{"formula": "B2O3-I", "xc": "TASK", "calculated excess of the least direct gap over the band gap in TASK [eV]": 0.22}
{"formula": "LiBC2N4", "sg": "I-42d", "xc": "TASK", "calculated excess of the least direct gap over the band gap in TASK [eV]": 0.14}
{"formula": "LaI3", "sg": "Cmcm", "xc": "TASK", "calculated excess of the least direct gap over the band gap in TASK [eV]": 0.12}
{"formula": "ZnCN2", "sg": "I-42d", "xc": "TASK", "calculated excess of the least direct gap over the band gap in TASK [eV]": 0.02}
{"formula": "Th3Ni3Sb4", "sg": "I-43d", "xc": "TASK", "calculated excess of the least direct gap over the band gap in TASK [eV]": 0.12}
{"formula": "AgPN2", "sg": "I-4m2", "xc": "TASK", "calculated excess of the least direct gap over the band gap in TASK [eV]": 0.46}
{"formula": "LiAlO2", "sg": "I-42d", "xc": "TASK", "calculated excess of the least direct gap over the band gap in TASK [eV]": 0.22}